DFT results

We ran r2SCAN+rVV10 on the etch step *Al + *OH + HI(g) → *Al-I + H2O(g) (HI turning OH into H2O) on hydroxylated α-Al2O3(1-102) with surface densities of 4.1 nm⁻² terminal OH and 4.1 nm⁻² bridging OH (1.22 nm² cell) and found that its energy of the highest occupied state of the initial slab, referenced to vacuum is -6.53 eV, its pre-reaction lowest unoccupied energy level of the slab with respect to vacuum is -1.34 eV, its highest occupied energy level of the slab relative to vacuum after the reaction step and removal of any gaseous product is -6.17 eV and its lowest unoccupied orbital energy ε_LUMO of the slab relative to E_vac (post-step, any volatile product removed) is -2.01 eV.